First-principles data

We ran r²SCAN on HfTaTc (Cmcm, no. 63) and found that its density is 14.36 g/cm³, its cohesive energy is 7.26 eV/atom and its states at Fermi level is 0.77 per eV per atom.
We ran rev-vdW-DF2 on NaLaTi₂O₆ (R3, no. 146) and found that its volume is 11.6 Å³ per atom.